Computed values

When chalcopyrite InGaP<sub>2</sub> (gap: HSE06, wavelength: 775, thickness: 500) is calculated with r2SCAN with independent particles and HSE06's gap, at 775 nm, the index of refraction at λ = 775 nm (if hν is below the direct bandgap) is 3.21 and the Δn at 775 nm (for hν < direct E<sub>g</sub>) is 0.018. We ran r2SCAN with independent particles and HSE06's gap, at 775 nm on wurtzite-derived Mg2SbN3 (Cmc21) (gap: HSE06, wavelength: 775, thickness: 500) and found that its index of refraction at λ = 775 nm (if hν is below the direct bandgap) is 2.231 and its Δn at 775 nm (for hν < direct E<sub>g</sub>) is 0.056.